DFT results

formula; space group; system; theory; remark; result
TaGaOCl4; C2; sheet, 3 layers; PBEsol; -; directional harmonic mean hole mass ⟨1/m_h*⟩⁻¹ 0.617 m0
BaCa4TeSe4; C2/m; -; AK13; -; directional harmonic mean hole mass ⟨1/m_h*⟩⁻¹ 0.677 m0
KNaCu2Te2; P-3m1; -; r2SCAN+SOC; -; directional harmonic mean hole mass ⟨1/m_h*⟩⁻¹ 0.192 m0
orthorhombic SnTeS₄; Pmn2₁; -; r2SCAN+D3(BJ); -; directional harmonic mean hole mass ⟨1/m_h*⟩⁻¹ 0.700 m0
trigonal CdAt₂; P-3m1; -; r2SCAN+D3(BJ); -; directional harmonic mean hole mass ⟨1/m_h*⟩⁻¹ 0.557 m0
trigonal BaMnWO₆; P312; -; r²SCAN; -; "directional harmonic mean hole mass ⟨1/m_h*⟩⁻¹ 1.933 m0; largest atomic spin magnetic moment 2.652 Bohr magnetons"
triclinic InGa₂Al₃Sb₄P₂; P1; -; PBEsol; -; "directional harmonic mean hole mass ⟨1/m_h*⟩⁻¹ 0.178 m0; mixing energy relative to InGa₂Al₃Sb₆ and InGa₂Al₃P₆ in the R3 structure 37.34 meV atom⁻¹"
monoclinic PdP₂S₆; C2; 2D slab, layer count 2; r2SCAN+D3(BJ); -; directional harmonic mean hole mass ⟨1/m_h*⟩⁻¹ 0.727 m0
triclinic SiAsS; P-1; -; rev-vdW-DF2; -; directional harmonic mean hole mass ⟨1/m_h*⟩⁻¹ 0.856 m0
LaBi2Sn3O6Br3; Cm; -; r²SCAN; -; "directional harmonic mean hole mass ⟨1/m_h*⟩⁻¹ 1.184 m0; mixing energy relative to LaSnO₂Br and BiSnO₂Br in the Fmm2 structure -6.988 meV atom⁻¹"
monoclinic InGaAl₄P₂Sb₄; Cm; -; r²SCAN; -; "directional harmonic mean hole mass ⟨1/m_h*⟩⁻¹ 0.197 m0; G_Hill 35.70 GPa; Young's modulus E in the Hill approximation 89.71 GPa; mixing energy relative to GaAl₂PSb₂ and InAl₂PSb₂ in the Imm2 structure 1.121 meV atom⁻¹; isotropic Poisson ratio (VRH) 0.257; hardness (Vickers, empirical estimate) 5.391 GPa"
CdHg2Zn2Se5; R3m; -; r²SCAN; doubtful: the gap is so narrow that the bands may be inverted; directional harmonic mean hole mass ⟨1/m_h*⟩⁻¹ 0.106 m0
tetragonal Ag₂AlGaS₄; I-4; -; PBEsol; -; "directional harmonic mean hole mass ⟨1/m_h*⟩⁻¹ 0.525 m0; G_Hill 21.53 GPa; Young's modulus E in the Hill approximation 58.85 GPa; maximum zone-centre phonon frequency ω_max of the modelled cell 425.8 1/cm; mixing energy relative to AgGaS₂ and AgAlS₂ in the I-42d structure 1.350 meV atom⁻¹; isotropic Poisson ratio (VRH) 0.367"
rhombohedral NaAlSn₂O₆; R3; -; PBEsol; -; "directional harmonic mean hole mass ⟨1/m_h*⟩⁻¹ 3.076 m0; G_Hill 83.99 GPa; Young's modulus E in the Hill approximation 213.1 GPa; single-crystal elastic constant C11 276.8 GPa; single-crystal elastic constant C12 115.3 GPa; single-crystal elastic constant C13 87.41 GPa"
tetragonal MgZn₂SnSe₄; I-42m; -; HSE06; -; directional harmonic mean hole mass ⟨1/m_h*⟩⁻¹ 0.683 m0
monoclinic CaVAs₂O₈; C2/m; -; r²SCAN; doubtful; directional harmonic mean hole mass ⟨1/m_h*⟩⁻¹ 2.428 m0